amorphous SiO2 with 4.1 Si-CH3 per nm², etch step (*O)2Si(CH3)2 + HF(g) → (*O)2SiF(CH3) + CH4(g) (HF replacing CH3), at the Si that starts bonded to O at 1.64, O at 1.65, C at 1.84 and C at 1.85 Å, whose 1.84 Å bond breaks, 1.45 nm² cell | r²SCAN+rVV10 (remark: not checked against measurements; one patch of a glass that a learned potential made; one site of one small amorphous model) | reactant adsorption energy (negative if bound): -0.42 eV